When K_i in paraguanajuatite (Bi2Se3) is calculated with HSE, the distance from the K atom to its nearest neighbour, Se (charge +1) is 2.97 Å.